Calculated properties

With optB86b-vdW, we obtain for GaBr3 in No. 14 a theoretical Eg (direct) of 2.92 eV.

With DFT (r2SCAN), we obtain for Ti2GeC MAX phase in No. 194 a formation energy from the elements of -0.89 eV atom⁻¹.

With r2SCAN+rVV10, we obtain for WCaO4 in No. 88 a highest Γ-point phonon frequency including LO-TO splitting of 927 1/cm.

With MACE-MPA-0 (a learned potential that was trained on PBE), at its own relaxed structure and not DFT's, we obtain for CuSO4 in No. 62 a formation energy from the elements of -0.98 eV atom⁻¹. In the lab, it shows a formation enthalpy of -771.4 kJ/mol (chalcocyanite, 298.15 K).